Simulation summary

Q: What does HSE06 give for the silicon-oxygen pair (Si(As)–O(As)) in zinc-blende gallium arsenide (charge -1, spin 1/2, about C1 symmetry, nucleus: As with 4 Ga at 2.44 to 2.46 Å, 2.46 Å from the atom with the most spin) (remark: this charge is never the stable one)?
A: The C_Q(⁷⁵As) is -29.0 MHz, the asymmetry parameter of the electric-field-gradient (EFG) tensor is 0.71, the net spin within the atom's Voronoi cell is 0.055 electrons, the PAW-sphere s spin population of the atom is 0.004 electrons, the local p-channel spin population (PAW-sphere projection) is 0.020 electrons and the d-orbital spin population in the atom's PAW sphere is 0.002 electrons.